orthorhombic Au1 Cd1 Sr1 (Pnma), r²SCAN meta-GGA geometry, axes labelled c, a, b from longest to shortest by r2SCAN + spin-orbit coupling + Boltzmann transport with a constant mean free path (remark: the same calculation in r2SCAN missed its lab check) → ordinary weak-field Hall coefficient at 295 K (negative if electron-like) (field along a) 4.05 ×10⁻¹⁰ m³/C, ordinary weak-field Hall coefficient at 295 K (negative if electron-like) (field along b) -2.85 ×10⁻¹⁰ m³/C, ordinary weak-field Hall coefficient at 295 K (negative if electron-like) (field along c) 3.48 ×10⁻¹⁰ m³/C, ordinary weak-field Hall coefficient at 295 K (negative if electron-like) (averaged over directions) 1.56 ×10⁻¹⁰ m³/C
a free-standing (-111) film of 6 cation layers cut from monoclinic (P21/c) ZrO2, bare, doped with 2 Y for Zr and 1 O vacancy per 44 Å² cell, dopants in the middle layers by one-shot HSE06 on r2SCAN+rVV10 orbitals and geometries (remark: not checked against measurements; the k-mesh can miss a band edge) → ionisation energy (face with the higher vacuum level) 7.61 eV, ionisation energy (face with the lower vacuum level) 7.20 eV, electron affinity (face with the higher vacuum level) 2.90 eV, electron affinity (face with the lower vacuum level) 2.50 eV, calculated band gap (counting any surface states) 4.7 eV
Si(100)-(2×1) with two Cl atoms per dimer, one at each end, C atom (bonded to H and 2 N) of intact adsorbed imidazole, adsorbate coverage of 0.85 per nm² by r2SCAN on r2SCAN+rVV10 geometries (remark: a bond of the surface opens; less sure, as electrons probably drifted into a level that the hole pulls down) → Bader charge of C (with the core hole, counting its charge) -0.18 e, adsorbate's gain of Bader electrons with the core hole (which overstates the charge transfer) 0.39
H-elimination step cyclo[C(CH2CH3)CH2CH2CH2CHCH]* → cyclo[C(CH2CH3)CH2CH2CHCHCH]* + H* on an Ru(0001) slab by harmonic transition-state theory on RPBE//rev-vdW-DF2 → log10 of the forward rate constant in s⁻¹ (200 °C) 9.4, log10 of the forward rate constant in s⁻¹ (300 °C) 10.1, log10 of the forward rate constant in s⁻¹ (400 °C) 10.7, log10 of the backward rate constant in s⁻¹ (300 °C, per site at unit coverages) 6.7
dissociative electron attachment to gas-phase Si2H3 producing SiH2⁻ and SiH, parent molecule: disilenyl radical by r2SCAN-D4//ωB97X-D3(BJ) (remark: not checked against measurements) → thermochemical threshold energy at 0 K 1.41 eV
non-crystalline In–Ga–Zn oxide with [In]:[Ga]:[Zn] = 2:1:1, metal atom (of those within 4 Å) whose 1s level changes most at an O vacancy (charge +2) by HSE06 on r2SCAN geometries (remark: such values missed their lab check, which had only other elements; a learned potential made the glass; some sites include a lasting rearrangement of the glass) → size of the quadrupole coupling C_Q of ¹¹⁵In (mean over 13 sites where that is In) 319 MHz, size of the quadrupole coupling C_Q of ¹¹⁵In (lowest of 13 sites where that is In) 173 MHz, size of the quadrupole coupling C_Q of ¹¹⁵In (highest of 13 sites where that is In) 492 MHz, scatter (1σ) of the size of the quadrupole coupling C_Q of ¹¹⁵In (over 13 sites where that is In) 109 MHz, size of the quadrupole coupling C_Q of ¹¹⁵In (mean over the 6 sites where it's bonded to 4 O) 342 MHz, size of the quadrupole coupling C_Q of ¹¹⁵In (mean over the 5 sites where it's bonded to 5 O) 315 MHz
ilmenite-structured LaYO3, at zero stress by DFT-LDA (remark: not checked against measurements; the ilmenite-type cell's phonons weren't tested) → energy relative to the perovskite phase 213.8 meV per formula unit
monoclinic HfO2 (P21/c), Au on Hf's site, net spin 0 μB at charge -3 and 1 μB at charge -4 by HSE (remark: it has rearranged away from the named sites; one charge is never the lowest (negative U); from an extrapolated curve; such barriers missed their lab check, and real ones can be far lower) → classical capture barrier from the configuration-coordinate curves (electron capture at charge -3) 0.34 eV, Marcus capture barrier (electron capture at charge -3) 0.32 eV
bare (100) face of TiN, reaction Ru(EtCp)2 → C14H17Ru* + H* (by C-H scission, on the surface's metal atoms; Ru(EtCp)2 = bis(ethylcyclopentadienyl)ruthenium) at a full inhibitor layer of trimethoxy(phenyl)silane (bound by SiPh(OMe)3 → SiC8H11O2* + CH3O*; 1.1 per nm²), less one molecule per cell,, supercell area 1.78 nm², p_gas = 10 Pa by transition-state theory on optB88-vdW//r2SCAN+rVV10 (remark: not checked against measurements; assumes that the H is carried off; from a constrained structure, not a true saddle; other bonds change too; with estimated vibrations) → log10 of the net rate per site in s⁻¹, ignoring competing reactions (150 °C) 1.6, log10 of the net rate per site in s⁻¹, ignoring competing reactions (250 °C) 1.8, log10 of the net rate per site in s⁻¹, ignoring competing reactions (350 °C) 1.4
clean Ir(111) surface, C atom (bonded to H and 2 C, and to Ir of the surface; one of 3 alike) of intact adsorbed pyridine, adsorbate coverage of 0.98 per nm² by PBEsol ΔSCF on r2SCAN+rVV10 geometries (remark: not checked against measurements) → core-level C 1s binding-energy shift (relative to C bonded to H and 2 C in gaseous pyridine, 1.39 and 1.39 Å from its heavy neighbours, after adding the adsorbate-free surface's work function) -0.81 eV
Si2N2O (Cmc21), Sb on Si's site, charge 0, spin 1/2, about C1 symmetry, nucleus: N with 2 Si at 1.71 to 1.72 Å and 1 Sb at 1.99 Å, 1.99 Å from the atom with the most spin by HSE → isotropic ¹⁴N hyperfine coupling a 19.3 MHz, axial ¹⁴N hyperfine coupling b (A∥ = a + 2b) 3.18 MHz, quadrupole coupling eQVzz/h of ¹⁴N -2.62 MHz, field-gradient asymmetry η 0.61, net spin on the atom (in its Voronoi cell) 0.058 electrons, net s spin on the atom (in its PAW sphere) 0.007 electrons
I elimination from cyclo[C(CH3)(SiI3)CHCHCHCH]* to give cyclo[C(CH3)(SiI2)CHCHCHCH]* + I* on the Si-terminated (011) face of PtSi (b < a < c) by RPBE//rev-vdW-DF2 → activation barrier from the adsorbed reactant 0.57 eV, energy of the transition state relative to the gas-phase reactant 0.21 eV
MoO2(CH3)Cl/Mo(321) adsorption system by RPBE//rev-vdW-DF2 (remark: the same calculation in rev-vdW-DF2 missed its lab check) → formation energy (against Mo(s), CH4(g), HCl(g), H2O(g) and H2(g)) -2.74 eV
initially bare InP(110), after adsorbing 6.1 HF per nm², 1.47 nm² cell by r2SCAN+rVV10 (remark: from a provisional projection) → mean H-P ICOHP (added H bonded to 1 P) -6.59 eV, mean H-P bond order ICOBI (added H bonded to 1 P) 0.95
a-Si3N4 slab terminated by NH2 (4.3 nm⁻²) and NH (4.3 nm⁻²), reaction N-H* + Hf(MeCp)2Me(OMe) → N-Hf(MeCp)2(OMe)* + CH4 (Hf(MeCp)2Me(OMe) = methoxo(methyl)bis(methylcyclopentadienyl)hafnium) at a full inhibitor layer of acetylacetone (enol) (bound by Hacac + NH2* → C5H7O2* + NH3; 3.4 per nm²), less one molecule per cell,, slab cell with a surface area of 1.16 nm² by r2SCAN+rVV10 (remark: not checked against measurements; its edge-sharing tetrahedra may be unusually reactive; one patch of a glass that a learned potential made; the slab has a lower form) → reaction energy (from the separated reactants to the adsorbed products) 0.24 eV
[FeCl3(H2O)3] in water, distorted octahedral, sextet by ωB97M-V/SMD//B3LYP-D4 with no outer waters → lowest Wiberg bond order from Fe to Cl 0.51, highest Wiberg bond order from Fe to Cl 0.52, lowest Wiberg bond order from Fe to water 0.15, highest Wiberg bond order from Fe to water 0.16
bare amorphous InGaZnO4, Cl atom (bonded to 2 Zn of the surface) of reacted HCl (split into Cl (on Zn) and H (on O)), coverage 0.86 per nm² by HSE06 ΔSCF on r2SCAN+rVV10 geometries (remark: not checked against measurements; one small patch, and a learned potential made the glass; other products may be lower) → core-level Cl 2p3/2 binding-energy shift (relative to Cl bonded to H in gaseous HCl) -2.81 eV
t-phase (P42/nmc) HfO2 with Al and Sc dopants on 3.12% and 3.12% of the cation sites and compensating vacancies on 1.56% of the O sublattice, fully relaxed Hf30AlScO63 supercell, one special quasi-random structure by GGA-PBEsol (remark: the same calculation in r2SCAN+rVV10 missed its lab check; the tetragonal cell is distorted, and is tetragonal only on average) → energy relative to the polar Pca21 phase 25.6 meV per formula unit
Cl substituting for Sc at the Σ5 (210)[001] symmetric tilt grain boundary in L12 Al3Sc, 0.89 solute atoms per nm² by r²SCAN → shortest Cl-Al distance 2.48 Å, shortest Cl-Sc distance 2.84 Å, expansion normal to the boundary, relative to the clean one -0.05 Å
gaseous RuCpCl(CO)⁺, doublet, cation of: carbonylchloro(cyclopentadienyl)ruthenium by ωB97X-D3(BJ) → zero-point energy 2.595 eV
Co substituting for Si at the Σ5 (310)[001] symmetric tilt grain boundary in fluorite CoSi2, substituting on the most open Si site, one antisite atom per 0.89 nm² by r²SCAN (remark: not checked against measurements) → segregation energy from a substitutional site in bulk CoSi2 (negative if bound) -1.01 eV
pair of neutral Kr and Ag atoms in vacuum, lowest electronic state found, positive when Ag carries the partial positive charge by scalar-relativistic r2SCAN → dipole moment (2.2 Å apart) -2.82 D, dipole moment (2.4 Å apart) -2.49 D, dipole moment (2.6 Å apart) -2.08 D, dipole moment (2.8 Å apart) -1.66 D, dipole moment (3 Å apart) -1.27 D
non-crystalline In–Ga–Zn oxide with [In]:[Ga]:[Zn] = 1:1:2, Zn atom (bonded to 5 O at 1.92 to 2.33 Å), undefected host, quenched structure no. 4 by r2SCAN with semicore states (remark: such values missed their lab check; a learned potential made the glass; the sign means little, as η is near 1) → quadrupole coupling C_Q of ⁶⁷Zn 27.9 MHz
gaseous SiF(NH2)3, name: triaminofluorosilane by ωB97M-V//ωB97X-D3(BJ) → N 2p share of the orbital emptied by vertical ionization 98 %, root-mean-square radius of the orbital emptied by vertical ionization 1.8 Å
N_O in the Ru(0001)/a-SiO2/Ru(0001) stack with 1.1 excess O per nm², interface #1, 4.4 Å from the electrode's outermost atomic layer, in amorphous SiO2, CN = 2 (Si), 10.5×10¹³/cm² by HSE (remark: one site in one model; includes a false magnetism of the electrode) → number of Bader electrons that the electrode gains from the defect -0.55, length of the N atom's shortest bond, to Si 1.63 Å, Bader charge of the N atom -2.27 e
an N vacancy in a stack of amorphous Al2O3 between TaN(001) electrodes, in the electrode's outer plane at interface 1, at a site bonded to 1 Al + 5 Ta, 8.0×10¹³ per cm² by GGA-PBEsol (remark: one site in one model; includes a wider rearrangement of the stack; another form of the defect shifts it differently; only its sign was checked against measurements) → shift of the electron barrier (positive if the effective work function rises) 0.01 eV
alpha-quartz SiO2, silicon self-interstitial (Si_i), overall spin moment 0 μB when the defect charge is +2, 1 μB when it is +1, metastable arrangement when it is +1 by HSE (remark: such energies were too low in their lab check) → vertical emission energy if radiative (electron capture at charge +2) 1.08 eV, vertical photoionization energy (electron release from charge +1) 4.29 eV, vertical emission energy if radiative (hole capture at charge +1) 3.53 eV, vertical photoionization energy (hole release from charge +2) 6.75 eV
Si0.5Ge0.5(100)-2×1 surface with one chlorine atom bonded to each end of every dimer, reaction Cl* + SiH2Cl2 → H* + SiHCl3, slab cell with a surface area of 1.22 nm² by HSE06-D3(BJ)//r2SCAN+rVV10 (remark: not checked against measurements; one random arrangement of the alloy) → reaction energy (from the separated reactants to the adsorbed products) -0.67 eV, reaction energy (from the separated reactants to the separated products) -0.25 eV, desorption energy of the gaseous product 0.42 eV
the gas-phase dissociative electron attachment e⁻ + C3H6 → C2H3 + CH3⁻, parent molecule: propene by PBE0-D3(BJ)//ωB97X-D3(BJ) (remark: not checked against measurements) → thermochemical threshold energy at 0 K 4.31 eV
gas-phase dissociation Ni(CO)2(CNMe) → Ni(CO)(CNMe) + CO, CNMe: methyl isocyanide by PBE0-D3(BJ)//ωB97X-D3(BJ) (remark: not checked against measurements) → bond dissociation energy at 0 K 1.43 eV
third transition state in the aqueous oxidation of the Ge-Si bond of GeH(GeH3)(SiH3)-SiH3 (a cluster model of SiGe) by HO2⁻, 3 further explicit waters, etchant at 1 mol/L, multistep oxidation; at this point: Ge-O forms and O-O breaks by B3LYP-D4/C-PCM → Ge-Si distance (bond to the leaving group) 5.212 Å, magnitude of the imaginary frequency 432 cm-1, Ge-O distance (forming bond) 2.873 Å, angle between the forming bond and the bond to the leaving group 15 degrees
interstitial O at the metastable form of the coincidence interface of Si-terminated NiSi2(111) with N-terminated TiN(111), area per solute 0.88 nm², supercell with 7:12 surface cells, rotation angle 10.9°, in-plane strains in TiN of -2.8% and -2.8% by r²SCAN (remark: not checked against measurements; an idealized interface, with no sites tried inside the TiN; the clean interface may be only metastable; a lower, rearranged form isn't counted; the fracture surfaces are metastable; a lower, rearranged form on a fracture surface isn't counted; the conductor would break within itself first) → free-surface segregation energy from an interstitial site in bulk NiSi2 (negative if bound) (solute on the TiN fracture surface) 0.57 eV